DFT results

Within rev-vdW-DF2, orthorhombic Sr3CaTl2N2 (Amm2) is found to have a formation energy of -0.66 eV per atom. tetragonal YOSe (P4/nmm) was studied in DFT (r2SCAN), where its formation energy equals -2.71 eV per atom. rock-salt potassium chloride (Fm-3m) was studied in r2SCAN+rVV10, where its formation energy equals -2.29 eV per atom. In the lab, it shows a formation enthalpy of -436.5 kJ/mol, or -2.262 eV/atom (298 K). Within r2SCAN+rVV10, cubic Tl2TiCl6 (Fm-3m) is found to have a formation energy of -1.68 eV per atom. When it is measured, the formation enthalpy is -1330 kJ/mol. Within DFT (r2SCAN), tetragonal HfVNiRh5 (P4/mmm) is found to have a formation energy of -0.59 eV per atom. TaO(PO4) (Pna21) was studied in DFT (r2SCAN), where its formation energy equals -2.81 eV per atom. orthorhombic ZrBeB (Pmmm) was studied in DFT (r2SCAN), where its formation energy equals -0.58 eV per atom. PaRhGa2 (Cmcm) was studied in DFT-PBE, where its formation energy equals -0.65 eV per atom.